DFT results

crystal  symmetry  case  method  remark  result
Si4O5N2-on-silicon system with (001) substrate orientation  -  regular Si-Si bond with added F (charge 0; spin moment 1 μB; 0.9 Å into the Si from the interface; nearest its centre are F at 0.5 Å, Si at 1.9 Å and Si at 2.2 Å) in a stack  PBEsol on HSE06 geometries  atoms' shifts narrowly missed their lab check; one small model of the interface; a bond of the stack has broken  initial-state Si 2p XPS shift produced by the defect at a single atomic site 1.9 Å from its center 0.37 eV; initial-state Si 2p XPS shift produced by the defect at a single atomic site 2.2 Å from its center -0.29 eV; initial-state O 1s XPS shift produced by the defect at a single atomic site 2.4 Å from its center -0.16 eV; initial-state Si 2p XPS shift produced by the defect at a single atomic site 2.9 Å from its center -0.03 eV; initial-state O 1s XPS shift produced by the defect at a single atomic site 2.9 Å from its center 0.01 eV; initial-state Si 2p XPS shift produced by the defect at a single atomic site 3.1 Å from its center -0.05 eV
zinc-blende InP  F-43m  Nb on In's site, in its lowest form at each charge  DD-r2SCAN  -  triply degenerate eigenvalue of the elastic dipole tensor (q = 0, > 0 for dilatation of the crystal) -1.4 eV
amorphous In-Ga oxide (In:Ga = 3:1)  -  O atom (bonded to 3 In and 1 Ga; 3.64 Å from the defect) at interstitial H (charge -1; as H on metal; nearest metals In at 2.0 Å, In at 2.1 Å, In at 2.1 Å, In at 2.4 Å and In at 4.0 Å)  HSE06 on r2SCAN geometries  such values missed their lab check; a learned potential made the glass; usually not the lowest form at this charge  C_Q(¹⁷O) -2.12 MHz
antipolar o-Hf0.5Zr0.5O2 (Pbca) with 3.12% Ba cation substitution compensated by 1.56% vacancies on the O sublattice  -  epitaxial constraint: polar phase (001), biaxial strain 0%, orientation of lowest energy for this phase, 1 SQS, Zr16Hf15BaO63  LDA  not checked against measurements  energy referenced to the polar Pca21 film -14.5 meV per formula unit
GaN (P63mc) with Hf on 6.25% of the Ga sites (2.7×10²¹ cm⁻³)  -  periodic array of neutral dopants, at the undoped r2SCAN lattice  r2SCAN  not checked against measurements  average relative lattice constant change expected on relaxing the supercell 1.055 %; c-axis lattice strain upon cell relaxation 1.015 %; linear strain transverse to c on releasing the cell constraint 1.075 %; linear lattice dilation per unit dopant density 3.84 Å^3; theoretical lattice-strain contribution to the doping-induced band gap change -0.210 eV
InGaZnO4  P2/m, No. 10  Zn–vacancy defect pair (Zn_Ga–V_O), Ga and Zn ordered in rows, charge 0, spin 1/2, on the O site with 2 Ga and 2 Zn at a mean 1.99 Å, about Cs symmetry, nucleus: O with 1 Zn at 1.97 Å and 3 In at 2.17 to 2.18 Å, 1.97 Å from the atom with the most spin, mean of 2 alike  DD-PBE0 on HSE06 geometries  this charge is never the stable one  ¹⁷O A_iso -47.3 MHz; electron–nuclear dipolar coupling constant T for ¹⁷O (A∥ = A_iso + 2T) -4.92 MHz; ¹⁷O quadrupole coupling constant -1.03 MHz; spin-up minus spin-down electron count in the atom's Voronoi cell 0.039 electrons
amorphous In-Ga oxide (In:Ga = 1:2)  -  O atom (bonded to 2 In and 1 Ga; to 1 In and 2 Ga without the defect; 3.01 Å from the defect) at an O vacancy (charge 0; the missing O was bonded to 3 Ga; nearest metals Ga at 1.4 Å, Ga at 1.6 Å, Ga at 2.3 Å, In at 3.2 Å and In at 3.7 Å)  LAK on r2SCAN geometries  such values missed their lab check; a learned potential made the glass; includes a lasting rearrangement of the glass  C_Q(¹⁷O) 2.72 MHz
Al3Hf  I4/mmm, No. 139  freestanding NW (wire axis ∥ [001], D = 0.77 nm), D0_22, 24-atom repeat unit (Al18Hf6), T = 300 K, axial transport  RPBE on rescaled r2SCAN geometries  not checked against measurements; partly reconstructed from the ideal cut; functionals differ widely on its moments; its moments gain little, and may vanish with more k-points; very sensitive to the Fermi level  ballistic quantum conductance at ΔE_F = -0.2 eV 1.89 G₀; ballistic quantum conductance at ΔE_F = -0.1 eV 2.04 G₀; ballistic quantum conductance at ΔE_F = +0.1 eV 1.13 G₀; ballistic quantum conductance at ΔE_F = +0.2 eV 1.25 G₀